Calculated properties

- a-InGaZnO4 model prepared by cooling at 3 K/ps, O atom (neighbours Ga at 1.77 Å (which has 4 O), Zn at 1.94 Å (4 O), In at 2.15 Å (5 O); 1.8 Å from the defect) at an O vacancy (charge +2; the missing O was bonded to 1 In, 1 Ga and 1 Zn; nearest metals Ga at 2.2 Å, In at 2.3 Å, Zn at 2.3 Å, Zn at 2.7 Å and Zn at 3.2 Å): r2SCAN with a full core hole (remark: such values missed their lab check; a learned potential made the glass) defect-induced shift of the same atom's O K-edge onset -0.10 eV, O K-edge absorption centroid shift relative to the same atom without the defect 0.24 eV
- bare Ir(111), ordered monolayer of the carboxylic acid C3H6O2 (R-COOH → RCOO* + ½ H2, R = ethyl): r2SCAN+rVV10 on rev-vdW-DF2 geometries (remark: not checked against measurements; a thicker slab probably binds a little more strongly; a small difference, which magnifies errors) ΔE_rxn per additional molecule for a coverage change from 3.93 to 4.49 nm⁻² (exothermic if negative) -1.9 eV, ΔE_rxn per additional molecule for a coverage change from 4.49 to 5.24 nm⁻² (exothermic if negative) -1.0 eV